Computed values

## Zn2Cu5O7 (space group C2/m, No. 12)
WC results
remark: doubtful: it includes the strain energy of another functional's geometry
formation energy: -0.9 eV per atom